Calculated properties

C6H7ClO4S in P212121, orthorhombic / r2SCAN+rVV10 / conduction-band effective mass: 5.50 m_0
KO12P4Tb in P21, monoclinic / r2SCAN / conduction-band effective mass: 0.55 m_0
ordered NaIn0.5Al0.5F3 in R3, rhombohedral / r2SCAN / conduction-band effective mass: 0.91 m_0
NaGaOS in Pmc21 / r2SCAN / conduction-band effective mass: 0.31 m_0
γ-sodium tetrahydridoborate / r2SCAN / conduction-band effective mass: 0.71 m_0
Ba3O7Os in P4/mbm, tetragonal / r2SCAN / conduction-band effective mass: 2.10 m_0
AuLiNd4O8 in Cmmm, orthorhombic / r2SCAN / conduction-band effective mass: 1.30 m_0
Cl12NNbP2 in C2/c, monoclinic / r2SCAN+rVV10 / conduction-band effective mass: 12.00 m_0
apatite-type Cd5ClO12P3 / r2SCAN / conduction-band effective mass: 0.37 m_0
C8H15F6N2P in P21/m, monoclinic / r2SCAN+rVV10 / conduction-band effective mass: 7.70 m_0
AgBi3S5 in C2/m / r2SCAN / conduction-band effective mass: 0.34 m_0
AcBaPSe in R3m, rhombohedral / r2SCAN+rVV10 / conduction-band effective mass: 0.38 m_0
C8H10BrN3O2 in Cc, monoclinic / r2SCAN+rVV10 / conduction-band effective mass: 3.80 m_0
B2Br2H6 in P-1, triclinic / r2SCAN+rVV10 / conduction-band effective mass: 1.80 m_0
Ag2Cs3HO14P4 in P-1, triclinic / r2SCAN / conduction-band effective mass: 2.80 m_0
MgMnO4Sn in Imma, orthorhombic / r2SCAN+U / conduction-band effective mass: 0.32 m_0
silver bismuth ditelluride in R-3m, rhombohedral / HSE06+SOC / conduction-band effective mass: 0.18 m_0
CrMoNpO6 in P-31c, trigonal / r2SCAN+U / conduction-band effective mass: 8.30 m_0
C11H12N4 in P-1, triclinic / r2SCAN+rVV10 / conduction-band effective mass: 3.90 m_0
F6ReSr in Fm-3m, cubic / r2SCAN / conduction-band effective mass: 6.40 m_0
Sr2MgSnO5 in Cmc21 / r2SCAN / conduction-band effective mass: 0.37 m_0
C24H36N2O6 in P-1, triclinic / r2SCAN+rVV10 / conduction-band effective mass: 3.90 m_0
CsF4HgLi in P21/m, monoclinic / r2SCAN / conduction-band effective mass: 0.70 m_0
F8KMoSn2 in P-1, triclinic / r2SCAN+U / conduction-band effective mass: 0.92 m_0
C5H4Br2CuN in P21/c, monoclinic / r2SCAN+rVV10 / conduction-band effective mass: 12.00 m_0
Ca5SnTe6 in C2/m, monoclinic / r2SCAN+rVV10 / conduction-band effective mass: 0.39 m_0
Au2Rb3Sb2Tl in Pm, monoclinic / r2SCAN+rVV10 / conduction-band effective mass: 0.61 m_0
O9P3Sb in C2221, orthorhombic / r2SCAN / conduction-band effective mass: 1.30 m_0
rhombohedral LaAlO3 in R-3c / r2SCAN / conduction-band effective mass: 0.77 m_0
BaBi2Ca2 in P-3m1, trigonal / r2SCAN+rVV10 / conduction-band effective mass: 0.55 m_0
F6InPt in P-1, triclinic / r2SCAN / conduction-band effective mass: 2.20 m_0
Bi3O7Sb in C2221, orthorhombic / r2SCAN / conduction-band effective mass: 0.57 m_0